Crystal  Symmetry  System  Theory  Remark  Result
La4CuZn  P4/mmm  Ni substituting for Cu, 1 in 4  vdW-DF-cx  -  density of electronic states g(E) within roughly 0.4 eV on either side of the Fermi level 1.335 states/eV per atom
VCr₂Mn  #139  -  r2SCAN+rVV10  -  density of electronic states g(E) within roughly 0.4 eV on either side of the Fermi level 0.633 states/eV per atom
SrCaCuGe₂Si  #69  point defect Ti_Ca, 1/4 substitution  MS1  -  density of electronic states g(E) within roughly 0.4 eV on either side of the Fermi level 0.224 states/eV per atom; spin polarization near the Fermi level 1.73 %; total magnetization of the cell 1.854 μB; maximum site-projected spin moment 1.387 μB
Sc₃VRu₄  #166  -  HSE12s  -  density of electronic states g(E) within roughly 0.4 eV on either side of the Fermi level 0.411 states/eV per atom
Zr₆FeBi₂  #157  point defect Sn_Bi, 1/6 substitution  DFT-r2SCAN  doubtful: the cells may differ in a second way, such as a distortion that only some of them made, so their differences needn't come from the stated change  density of electronic states g(E) within roughly 0.4 eV on either side of the Fermi level 0.873 states/eV per atom
AlB2-type CrB2  P6/mmm  P substituting for B, 12.5% P  BEEF-vdW  -  density of electronic states g(E) within roughly 0.4 eV on either side of the Fermi level 0.561 states/eV per atom; spin polarization near the Fermi level 38.48 %; total magnetization of the cell 8.161 μB; maximum site-projected spin moment 2.043 μB
Co₂Pt₂PdNi  #99  point defect Ru_Co (next to 4 Co and 8 Pt), dopant: Ru, 12.5%  LDA (VWN)  -  density of electronic states g(E) within roughly 0.4 eV on either side of the Fermi level 1.311 states/eV per atom; spin polarization near the Fermi level -42.12 %; total magnetization of the cell 19.1 μB; maximum site-projected spin moment 1.937 μB
tungsten diphosphide  #12  -  rev-vdW-DF2  -  density of electronic states g(E) within roughly 0.4 eV on either side of the Fermi level 0.330 states/eV per atom
Ta₂Nb₃VN₆  #187  point defect Pb_Nb (site 2 of 2), 1/12 substitution  DFT (LDA)  -  density of electronic states g(E) within roughly 0.4 eV on either side of the Fermi level 0.310 states/eV per atom
C15 TiCo2  Fd-3m  Re substituting for Ti, 12.5% Re  DFT (LDA)  -  density of electronic states g(E) within roughly 0.4 eV on either side of the Fermi level 1.476 states/eV per atom; total magnetization of the cell 0.008 μB; maximum site-projected spin moment 0.001 μB
Sc₂Mn₃Zn₂Cd₂  #42  -  DFT-HSE06  -  density of electronic states g(E) within roughly 0.4 eV on either side of the Fermi level 0.424 states/eV per atom; Sc₂Mn₃Zn₄–Sc₂Mn₃Cd₄ mixing energy (Fmmm endmembers as reference) 340.1 meV per atom
AuGa  #62  -  SOGGA11  -  density of electronic states g(E) within roughly 0.4 eV on either side of the Fermi level 0.261 states/eV per atom
PtNi₅Al₆  #123  neutral point defect V_Al (site 2 of 3), calculated in a cell of 48 atoms  DFT-r2SCAN  -  density of electronic states g(E) within roughly 0.4 eV on either side of the Fermi level 0.408 states/eV per atom
Li₃BaTa₄O₁₂  #204  neutral point defect Ta_Li, calculated in a cell of 40 atoms  DFT-r2SCAN  -  density of electronic states g(E) within roughly 0.4 eV on either side of the Fermi level 0.300 states/eV per atom
TiRuSi  #62  point defect Sb_Si, dopant: Sb, 12.5%  DFT (LDA)  -  density of electronic states g(E) within roughly 0.4 eV on either side of the Fermi level 0.597 states/eV per atom
TiVMo2N4  P3m1  Sn substituting for V, 1 in 4  mBEEF  doubtful: the cells may differ in a second way, such as a distortion that only some of them made, so their differences needn't come from the stated change  density of electronic states g(E) within roughly 0.4 eV on either side of the Fermi level 0.415 states/eV per atom